Ba2Pt3PdZn4 (P-4m2) was studied in DFT-r2SCAN, where its DOS near E_F (about ±0.4 eV) equals 0.317 states/eV per atom.
A neutral Ti monovacancy (V(Ti)) (11-fold site) in Ti5Ge3 (Fmmm) (32-atom cell, Ti-rich) was studied in DFT-PBEsol, where its E_form equals 2.71 eV.